Compound  System  Functional  Remark  log10 of the net rate per site in s⁻¹ at 150 °C, for this reaction in the absence of competing ones  log10 of the net rate per site in s⁻¹ at 250 °C, for this reaction in the absence of competing ones  log10 of the net rate per site in s⁻¹ at 350 °C, for this reaction in the absence of competing ones
a-HfO<sub>2</sub> (6.7 OH/nm²)  reaction Hf(NMe2)4 → HfC8H24N4(H)* (in which the surface's O-H bond parts, with what it took from the surface in brackets; Hf(NMe2)4 = tetrakis(dimethylamido)hafnium) at a full inhibitor layer of imidazole (bound by imidazole + OH* → C3H3N2* + H2O; 3.3 per nm²), 1.19 nm² cell, gas at 10 Pa  transition-state theory on ωB97M-V//r²SCAN+rVV10  not checked against measurements; from a constrained structure, not a true saddle; one patch of a glass that a learned potential made; the product can fall back, so it assumes a further step that takes 1 s; the true top may be higher; with estimated vibrations  0.7  -2.7  -5.6